{"formula": "Pd7AgAs2", "sg": "I4/mmm", "xc": "r2SCAN", "zz component of the Ag electric-field-gradient tensor in its principal axis system [×10²¹ V/m²]": 0.38, "EFG asymmetry parameter η at the Ag site": 0.00, "zz component of the As electric-field-gradient tensor in its principal axis system [×10²¹ V/m²]": -0.61, "EFG asymmetry parameter η at the As site": 0.00, "magnitude of the As quadrupole coupling constant [MHz]": 4.59, "frequency of the uppermost As NQR line [MHz]": 2.29}
{"formula": "Sn4AsSe7", "sg": "Cm", "xc": "r²SCAN+rVV10", "zz component of the As electric-field-gradient tensor in its principal axis system [×10²¹ V/m²]": -7.18, "EFG asymmetry parameter η at the As site": 0.37, "magnitude of the As quadrupole coupling constant [MHz]": 54.0, "frequency of the uppermost As NQR line [MHz]": 27.6}
{"formula": "Rb2Cd3SnP4", "sg": "Cm", "xc": "r²SCAN+rVV10", "zz component of the Sn electric-field-gradient tensor in its principal axis system [×10²¹ V/m²]": -7.24, "EFG asymmetry parameter η at the Sn site": 0.76}
{"formula": "NaBaFe2F9", "sg": "P21/c", "xc": "r²SCAN+U", "zz component of the Na electric-field-gradient tensor in its principal axis system [×10²¹ V/m²]": 0.97, "EFG asymmetry parameter η at the Na site": 0.93, "magnitude of the Na quadrupole coupling constant [MHz]": 2.43, "frequency of the uppermost Na NQR line [MHz]": 1.38, "zz component of the Ba electric-field-gradient tensor in its principal axis system [×10²¹ V/m²]": 5.55, "EFG asymmetry parameter η at the Ba site": 0.39}